formula  symmetry  case  functional  remark  result
monoclinic Bi2Ge2O7  C2/m  12 GPa  GGA-PBEsol  without LO-TO splitting  highest zone-center phonon frequency 850 cm⁻¹
tetragonal Ca10CuAg  I4/mmm  ε_biax = +1.2% in the (110) plane  PET-OMat-S (machine-learned potential)  -  energy relative to the unstrained cell 1.326 meV/atom; mean in-plane stress, positive in tension 0.493 GPa
rhombohedral CuScAl4O8  R3m  -  SevenNet-0 (machine-learned potential)  -  bulk modulus 192 GPa
monoclinic Pd2B  C2/m  cell parameters taken from Ni2B  GGA-PBEsol  -  electron-phonon coupling constant λ 0.190; electrons' mean free path at 300 K 24.60 nm
orthorhombic Hf3NbC4  Pmmm  -  r2SCAN meta-GGA  -  density of states within about 0.2 eV of the Fermi level 0.202 states/eV per atom; shear modulus (Hill average) 207.7 GPa; Young's modulus (Hill average) 495.8 GPa; Poisson's ratio (Hill average) 0.194; longitudinal speed of sound in a polycrystal 6.862 km/s; transverse speed of sound in a polycrystal 4.230 km/s
tetragonal SrNbNO2  P4mm  -  MACE-MPA-0 (machine-learned potential)  doubtful: it relaxed to a cell whose proportions differ from the given one's by over 8%  volume 14 Å³ per atom
rhombohedral Pt5Pd3  R-3m  -  MS0  -  calculated band gap 0.0 eV
trigonal SrMg2H6  P-31m  -  r2SCAN+D4  -  static dielectric constant 14